First-principles data

[DFT-HSE06] Ti3W(PO4)6 (R3), Ti on W's site (remark: further charges may be stable): transition level above valence band (+1/-2) = 0.94 eV, transition level below conduction band (+1/-2) = 2.99 eV